Simulation summary

rev-vdW-DF2 predicts that an ordered monolayer of the amine C18H39N (R-NH2 → RNH2*, R = octadecyl) on bare WC(0001), ending in W (3.9 molecules/nm², 2 per cell) (remark: this kind of calculation missed its lab check; such tilts were far too large) has a mean tilt of the tails from the surface normal of 48 degrees.

rev-vdW-DF2 gives an ordered monolayer of the thiol C4H10S (R-SH → RS* + ½ H2, R = butyl) on bare θ-TaN(0001), ending in Ta (3.84 molecules per nm², 2 per cell) (remark: this kind of calculation missed its lab check; such tilts were far too large) a mean tilt of the tails from the surface normal of 45 degrees.

rev-vdW-DF2 predicts that an ordered monolayer of the amine C18H39N (R-NH2 → RNH2*, R = octadecyl) on bare Ti(0001) (3.85 molecules per nm², 2 per cell) (remark: this kind of calculation missed its lab check; r2SCAN+rVV10's magnetism here may be an artefact; such tilts were far too large; without spin, though the layer may be magnetic) has a mean tilt of the tails from the surface normal of 49 degrees.

rev-vdW-DF2 predicts that an ordered monolayer of the phosphonic acid C6H7O3P (R-PO(OH)2 → RPO3H* + ½ H2, R = phenyl) on clean TiC(100) (4.29 molecules/nm², 2 per cell) (remark: this kind of calculation missed its lab check; such tilts were far too large) has a mean tilt of the tails from the surface normal of 33 degrees.

rev-vdW-DF2 predicts that an ordered monolayer of the phosphonic acid C11H25O3P (R-PO(OH)2 → RPO3H* + H*, R = undecyl, H* on a surface anion) on uncoated rutile-phase TiO2(110) (5.23 molecules/nm², 2 per cell) (remark: this kind of calculation missed its lab check; sensitive to the slab's thickness; such tilts were far too large; not every molecule is bonded to the surface; protons moved, so the layer isn't quite the equation's product) has a mean tilt of the tails from the surface normal of 23.5 degrees.